At the r2SCAN on r2SCAN+rVV10 geometries level, a surface Pt atom (bonded to 9 Pt, and to Hf of the adsorbate; level with the adsorbate-free surface's top heavy atom; one of 3 alike) beside the adsorbed product of the step HfCl4 → HfCl3* + Cl* on clean Pt(111) (surface concentration Γ = 0.94 nm⁻²) (remark: the program warned about the relaxation's electronic state; the product may have lower forms) shows a Bader charge of Pt (ground state) of -0.23 e, a Bader charge of Pt (with the core hole, counting its charge) of -0.14 e and a range of the initial-state Pt 4f7/2 shifts over the like atoms (highest less lowest) of 0.07 eV.
At the DD-r2SCAN level, As migration by the interstitial mechanism in Si2N2O (Cmc21) (path: the lowest for long-range travel along one line, charge -1) (remark: not checked against measurements) shows a migration barrier of 0.74 eV.
According to PBEsol ΔSCF on r2SCAN+rVV10 geometries, a Si atom (in H8NSi3; bonded to 3 H and N; one of 2 alike) of reacted trisilylamine (split into H8NSi3 (on O) and H (on Ga)) on amorphous InGaZnO4 with 6.9 OH groups/nm² (surface concentration Γ = 0.86 nm⁻²) (remark: its lab check passed, but had no case like this; one small patch, and a learned potential made the glass; the surface is metastable, as it has a lower form; other products may be lower) has a core-level Si 2p3/2 binding energy (from the vacuum level of the adsorbate-free surface, calibrated to one measured line) of 105.85 eV.
At the r2SCAN+rVV10 level, the etch step (*O)3Si(OH) + HF(g) → (*O)2SiF(OH) + *OH (HF breaking the Si-O back bond) on silylated a-SiO2 (OSiMe3: 2.1 nm⁻², OH: 2.1 nm⁻²) (initial d(Si-O) = 1.60, 1.61, 1.62, 1.65 Å at the reacting Si, 1.60 Å bond broken, cell area 1.45 nm²) (remark: not checked against measurements; one patch of a glass that a learned potential made; one site of one small amorphous model) shows an adsorption energy before reaction (negative if bound) of -0.48 eV, a reaction energy (from the separated reactants to the product) of 0.45 eV and a reaction energy (from the separated reactants to the product, at the best site found) of -0.71 eV.
At the rev-vdW-DF2 level, the surface reaction CH3NH2_ads → CH3_ads + NH2_ads at the Al/Sc-terminated (111) surface of Al3Sc (remark: this method missed its lab check) shows an activation barrier from the adsorbed reactant of 1.82 eV and an energy of the transition state relative to the gas-phase reactant of 0.66 eV.
At the r²SCAN level, an interstitial H2 molecule in amorphous In-Ga-Zn oxide (In:Ga:Zn = 1:3:2) (mean over sites beside voids, Fermi level at the conduction band minimum, against H2 gas) (remark: a learned potential made the glass; not checked against measurements) shows a formation energy (charge 0, where H2 stays whole) of 0.11 eV.
According to ωB97M-V//PBE0-D3(BJ), the gas-phase reaction SiH2(NMe2)2 → SiH(NMe2)2 + H has a bond dissociation enthalpy at 298 K of 390.1 kJ/mol, a Gibbs energy of reaction at 298 K and 1 bar of 353 kJ/mol, a Gibbs energy of reaction at 500 K and 1 bar of 327 kJ/mol and a Gibbs energy of reaction at 700 K and 1 bar of 300 kJ/mol.
According to transition-state theory on rev-vdW-DF2//r2SCAN+rVV10, the reaction O-H* + MoCp2H2 → O-MoH2(C5H5)* + CpH (MoCp2H2 = bis(cyclopentadienyl)dihydridomolybdenum) on hydroxylated ZrO2(-111) in the monoclinic phase, with 4.5 bridging OH/nm² (in-plane cell area 1.33 nm², pressure of the gas 10 Pa) (remark: this method missed its lab check on sticking probabilities; includes a rearrangement of the surface) has a log10 of the net rate per site in s⁻¹, ignoring competing reactions (150 °C) of -8.7, a log10 of the net rate per site in s⁻¹, ignoring competing reactions (250 °C) of -7.2, a log10 of the net rate per site in s⁻¹, ignoring competing reactions (350 °C) of -6.1 and a log10 of the net rate per site in s⁻¹, ignoring competing reactions (450 °C) of -5.4.
At the r2SCAN+rVV10 level, Pt/Cu(111) (single adatom, B step, triangular microfacet) (remark: the adatom is metastable, as it's lower once it enters or rearranges the surface) shows an energy at the step's foot relative to the terrace of -1.106 eV.
According to ωB97M-V//ωB97X-D3(BJ), the gas-phase dissociation MoO2ClBr⁺ → MoO2Cl⁺ + Br (remark: not checked against measurements) has a dissociation energy at 0 K of 1.71 eV.
At the HSE level, the N_O defect in a-Ga-Zn-O (Ga/Zn = 1/1) (site: O, original bonds: O–Ga 1.84 Å, O–Ga 1.89 Å, O–Zn 1.91 Å) (remark: a learned potential made the glass; not checked against measurements, and a related check on crystals missed; a single hole may be bound too weakly; one site in one model) shows an effective correlation energy U of 0.41 eV.
According to optB88-vdW//rev-vdW-DF2, (CH3)3CN adlayer on Si-terminated TaSi2(10-12) (simulation cell of 1.53 nm² in the surface plane) (remark: not checked against measurements; the surface itself rearranges; may be far too high, as forms that rebuild the surface were set aside) has a mean formation energy per adsorbate (4.6 per nm², against CH4(g), NH3(g) and H2(g)) of 2.66 eV.